Calculated properties

Pb3C2Ge (#6)
functional: PET-OMat-S (machine-learned potential)
shear modulus (Hill average): 30.53 GPa
Young's modulus (Hill average): 77.65 GPa